Simulation summary

At the r2SCAN+rVV10 level, a surface O atom (bonded to 2 Ta, and to Hf of the adsorbate; 2.9 Å below the adsorbate-free surface's top heavy atom) beside intact adsorbed HfCl4 on amorphous Ta₂O₅ surface with OH at an areal density of 4.7 nm⁻² (coverage = 0.79/nm2) (remark: one small patch, and a learned potential made the glass; the surface is metastable, as it has a lower form) shows an O-Ta bond length (min) of 1.95 angstrom, a maximum O–Ta bond length of 2.12 angstrom and an O–Hf bond length to the adsorbate of 2.18 angstrom.